First-principles data

DFT (PBEsol) predicts that HfSn3O8 (Amm2) has a V/N of 11.3 Å^3/atom.

MACE-MPA-0 (machine-learned potential) gives Ni2GeSi (P21/m) (-1% biaxial strain in the (001) plane) a V/N of 12.8 Å^3/atom.